With r2SCAN, we obtain for a Zn atom (bonded to 4 O at 1.91 to 2.02 Å) in non-crystalline InGaZnO4 (quenched structure 3, no defects) (remark: such values missed their lab check; a learned potential made the glass) a quadrupole coupling C_Q of ⁶⁷Zn of 13.2 MHz and a field-gradient asymmetry η of 0.57.